| Crystal | Case | Theory | Remark | Quadrupole coupling C_Q of ⁷¹Ga [MHz] |
|---|---|---|---|---|
| am-InGaZnO4 | Ga atom (bonded to 4 O; 2.94 Å from the defect) at interstitial H (charge -1; as a hydroxyl; nearest metals Zn at 2.3 Å, Ga at 2.5 Å, Zn at 2.8 Å, Ga at 2.9 Å and Ga at 3.2 Å) | HSE06 on r²SCAN geometries | such values missed their lab check; a learned potential made the glass; it may ionize in a larger cell; metals trap two of the electrons, and in HSE06 such forms are almost never as stable as charge +1; includes a lasting rearrangement of the glass | -14.1 |